formula  symmetry  functional  result
Mn6FeZnN2  P4/mmm  DFT-r2SCAN  states at the Fermi level 0.41 per eV per atom
MgZrSb2  P-3m1  r2SCAN+rVV10  elastic constant (C11) 103 GPa; elastic constant (C12) 45.4 GPa; elastic constant (C13) 49.9 GPa; elastic constant (C33) 114 GPa; elastic constant (C44) 55.8 GPa; elastic constant (C14) 0.5 GPa